First-principles data

| Compound | Symmetry | Method | Small-sphere absorption in water over the 400–700 nm range [μm²/μm³] | Small-sphere absorption in water over the 700–1350 nm range [μm²/μm³] |
|---|---|---|---|---|
| Sr2PdAuP2 | P-6m2 | DFT-r2SCAN | 17 | 11 |
| Y3AlN2 | P63/mmc | DFT-r2SCAN | 27 | 8.4 |
| ErPtAl | Pnma | DFT-r2SCAN | 19 | 5.1 |
| MgPd6Bi | P4/mmm | DFT-r2SCAN | 14 | 3.5 |
| Ba2CuAu3Sn4 | P-4m2 | DFT-r2SCAN | 20 | 7.1 |
| Zr3Ta | Pmmn | DFT-r2SCAN | 14 | 4.3 |
| MgHf6Rh5 | Immm | DFT-r2SCAN | 19 | 5.6 |
| Nb2V3Mo6 | C2/m | DFT-r2SCAN | 10 | 3.6 |
| LaMgAuZn2 | Imm2 | DFT-r2SCAN | 23 | 4.9 |
| Sr3In2Al2 | C2/m | DFT-r2SCAN | 24 | 6.1 |
| Ba2ZrVS6 | Fm-3m | DFT-r2SCAN | 11 | 5.3 |
| CaZr2H7 | I4mm | DFT-r2SCAN | 23 | 8.5 |
| ScAgZn14 | Amm2 | DFT-r2SCAN | 7.8 | 2.5 |
| La6Au5Ge | Immm | DFT-r2SCAN | 27 | 5.5 |
| SrRhAgAs | P4/nmm | DFT-r2SCAN | 27 | 7.4 |
| BaCaAg4 | P6/mmm | DFT-r2SCAN | 34 | 7.0 |
| ZrNbIr6 | P4/mmm | DFT-r2SCAN | 6.5 | 4.3 |
| SrPtGe2Si | I4mm | DFT-r2SCAN | 15 | 5.7 |
| Ti4Co5Al | P4/mmm | DFT-r2SCAN | 7.9 | 5.5 |
| Sc2CoRh | P4/mmm | DFT-r2SCAN | 16 | 6.2 |
| rock-salt thorium monoarsenide | - | r2SCAN+rVV10 | 11 | 20 |
| Ba2RhPdIn6 | Immm | DFT-r2SCAN | 18 | 3.8 |
| Y2MgIn2 | P4/mbm | DFT-r2SCAN | 21 | 8.6 |
| FePd2Au | P4/mmm | DFT-r2SCAN | 13 | 2.5 |